DFT results

Within r2SCAN on r2SCAN+rVV10 geometries, a surface Ti atom (bonded to 6 O; 1.4 Å below the adsorbate-free surface's top heavy atom) beside the adsorbed product of the step O-H* + Ti(OEt)4 → O-Ti(OEt)3* + EtOH on hydroxylated anatase TiO2(001) slab with 4.7 terminally bound OH per nm² of surface (coverage 0.78 × 10¹⁴ cm⁻²) (remark: the real surface's full reconstruction is left out; the product may have lower forms) is found to have an atoms-in-molecules (AIM) charge on Ti in the ground state of 2.29 e and a Bader atomic charge q(Ti) in the core-hole final state, hole charge counted of 2.09 e.

the third transition state (TS3) on the pathway in which HF2⁻ attacks Zr(OH)F2-OZr(OH)3 (a cluster representing ZrO2) in water and cleaves its Zr–O bond (3 further explicit waters, etchant at 1 mol/L, a path on which the metal first binds the new group; at this point: Zr-O breaks) was studied in ωB97M-V/SMD//B3LYP-D4, where its Wiberg bond order (WBO) of the zirconium–oxygen bond to the leaving group equals 0.10, its q_IAO(central Zr) equals 1.86 e and its IAO-derived partial atomic charge on the O being displaced equals -0.86 e.

H2O + SiH2(OH)(SiH3) → SiH(OH)2(SiH3) + H2 (in water) (undissociated species, c = 1 mol/L, pure H2O as implicit solvent only) was studied in ωB97M-V/SMD//B3LYP-D4 (remark: checked against only a few measurements), where its free energy of reaction ΔGr (T = 25 °C) equals -78.4 kJ mol⁻¹ and its electronic reaction energy ΔE equals -66.6 kJ mol⁻¹.

the elementary step CNH* → NH* + C* on NiAl(100) with Al termination was studied in optB88-vdW//rev-vdW-DF2 (remark: the same calculation in rev-vdW-DF2 missed its lab check), where its forward barrier Ea,fwd, referenced to the adsorbed reactant equals 0.98 eV.

A complex of a La substitutional on Zr and a Si substitutional on Hf in ordered Hf0.5Zr0.5O2 (Pc) (polar orthorhombic phase, Hf and Zr in alternate (001) planes, charge -1, C1 symmetry, atom: the defect's Si, with 4 O as neighbours) was studied in r2SCAN, where its Einstein frequency along the stiffest axis (all other atoms fixed) equals 600 1/cm, its single-atom vibrational frequency along the axis of intermediate stiffness with all other atoms frozen equals 580 1/cm and its Einstein-oscillator wavenumber ν̃_E for one atom vibrating along its axis of smallest force constant in an otherwise rigid lattice equals 535 1/cm.

Within PW6B95-D3(BJ)//ωB97X-D3(BJ), the gas-phase protolysis Sc(acac)3 + HI → Sc(acac)2I + Hacac (Hacac: acetylacetone (enol), acac: acetylacetonate) (remark: the same calculation in ωB97M-V missed its lab check on activation energies) is found to have a TS enthalpy at 298 K relative to separated reactants (singlet pathway, step 1 of 2) of -21.3 kJ mol⁻¹.

Within LAK on r2SCAN geometries, an O atom (bonded to 2 In and 2 Zn; 2.98 Å from the defect) at an O vacancy (charge 0; the missing O was bonded to 2 In and 1 Zn; nearest metals In at 2.0 Å, Zn at 2.3 Å, In at 2.6 Å, Zn at 2.6 Å and In at 3.0 Å) in amorphous oxide with a metal composition of In:Ga:Zn = 2:1:3 (remark: such values missed their lab check; a learned potential made the glass; it may ionize in a larger cell) is found to have a C_Q (e²qQ/h) of ¹⁷O of 3.24 MHz.

Within harmonic transition-state theory on r2SCAN+rVV10//rev-vdW-DF2, SiH2I2* → SiH2I* + I* on Br-precovered, Si-terminated tetragonal MoSi2(112) (6.5 Br/nm²) (surface cell area 1.24 nm²) (remark: the same calculation in rev-vdW-DF2 missed its lab check on clean surfaces' barriers; the surface itself rearranges; the layer has a lower arrangement that the search missed; the barrier may be too high, as the path starts above the reactants' lowest state; the layer rearranges into a higher form than its reference, and a lower one may exist) is found to have a lg(k_fwd/s⁻¹) at 200 °C of -13.2, a lg(k_fwd/s⁻¹) at 300 °C of -8.8 and a lg(k_fwd/s⁻¹) at 400 °C of -5.6.

A surface Si atom (bonded to 2 Si and Ge, and to F of the adsorbate; 0.5 Å below the adsorbate-free surface's top heavy atom) beside reacted SF6 (split into F3S (on Ge), F (on Ge) and 2 × F (on Si)) on bare Si0.5Ge0.5(100) in the p(2×2) buckled-dimer reconstruction (coverage 0.82 × 10¹⁴ cm⁻²) was studied in HSE06 ΔSCF on r2SCAN+rVV10 geometries (remark: its lab check passed, but had no case like this; one random arrangement of the alloy; other products may be lower), where its BE(Si 2p3/2) relative to E_vac of the surface prior to adsorption (single-line experimental calibration) equals 105.30 eV and its binding energy offset of the silicon 2p3/2 photoemission peak from the substrate's own peak equals 1.08 eV.

Within PBEsol on HSE06 geometries, a Re substitutional on Hf in monoclinic HfO2 (charge +2, spin 1/2, about C1 symmetry, nucleus: Hf with 7 O at 2.03 to 2.24 Å, 3.43 Å from the atom with the most spin) is found to have a N↑ − N↓ in the atom's Voronoi cell of 0.007 electrons.

Within rev-vdW-DF2//r2SCAN+rVV10, the removal of one surface atom as SiF4(g) on Si(111) slab with F surface coverage of 10.4 atoms per square nanometre, built from the bare (2×2) surface with adatoms and rest atoms (1.53 nm² surface cell) (remark: not checked against measurements; a rebuilt layer, which a real surface needn't reach; an upper bound) is found to have a lowest removal energy found among the sites, with any ligands supplied by the surface of 1.96 eV.

a free-standing (001) film of 6 cation layers cut from antipolar orthorhombic (Pbca) HfO2 (indexed on a 10.0 × 5.2 × 5.0 Å cell, bare, doped with 1 Al for Hf and 1 interstitial H per 52 Å² cell, dopants in the outermost cation layer) was studied in r2SCAN+rVV10 (remark: not checked against measurements), where its ΔE_sol(Al) (corundum + H2O in, monoclinic HfO2 out) equals -1.170 eV per Al and its change in E_vac(dopant side) − E_vac(far side) due to doping equals -0.99 eV.

Within r2SCAN on HSE06 geometries, a complex of an Al substitutional on Ga and a Mn substitutional on Ga in wurtzite GaN (P6_3mc) (charge +1, spin 3/2, about C1 symmetry, nucleus: Ga with 4 N at 1.93 to 1.95 Å, 3.24 Å from the atom with the most spin) (remark: the isotropic part lacks core polarization; in a test radical the isotropic part was over 25% off the all-electron value) is found to have a gallium-69 contact hyperfine constant of 26.1 MHz and a Ga-69 dipolar hyperfine constant A_dip (A∥ = A_iso + 2A_dip) of 2.01 MHz.

Si–Si bond scission by HF2⁻ in water for the silicon model cluster SiH2(SiH3)–SiH3 (6 additional explicit waters, etchant concentration 1 mol/L, direct mechanism with no adduct formation, alternative to the lowest-energy path located) was studied in LC-ωPBE-D3(BJ)/SMD//B3LYP-D4 (remark: this method missed its lab check; rough, as a constrained structure stands in for a saddle), where its Gibbs energy of activation at 25 °C taken as the largest increase from the reactants or any preceding minimum equals 128.3 kJ mol⁻¹.

Within r2SCAN+rVV10, the reaction NH2* → NH* + H* (decomposition of an adsorbed fragment; the group's H moves to a surface C atom that is two bonds from its site) at two neighbouring top atoms (C-NH2 and bare C) on otherwise H-covered diamond(111) surface (0.88 nm² supercell) (remark: this method missed its lab check on barriers) is found to have an energy barrier of 1.36 eV and a reverse activation energy of 1.32 eV.

C on Al's site next to Y on Al's site in α-Al2O3 (R-3c) (charge +2, spin 1/2, about C1 symmetry, nucleus: C with 3 O at 1.29 to 1.30 Å, part of the defect, 2.99 Å from the atom with the most spin) was studied in HSE06, where its A(¹³C) principal value (smallest in magnitude) equals -0.60 MHz, its intermediate-magnitude principal value of the ¹³C hyperfine tensor equals -0.70 MHz, its principal ¹³C hyperfine coupling constant of largest magnitude equals 1.18 MHz and its core spin-polarisation contribution to the ¹³C Fermi contact term equals -0.01 MHz.